Calculated properties

CoNi4 in R-3m, +2.4% uniaxial strain along [0001] by DFT (PBEsol) => atomic volume 10.5 Å3/atom